Simulation summary

Crystal  Space group  System  Theory  μ(Ca) at the transition state [μ_B]  Relaxation volume at the saddle point [Å3]  d_min(Ca-Zr) at the TS [angstrom]
Zr  P6_3/mmc, #194  Ca diffusing by the vacancy mechanism, substitutional on the Zr site, paired with V_Zr  r²SCAN  0  -3.6  3.19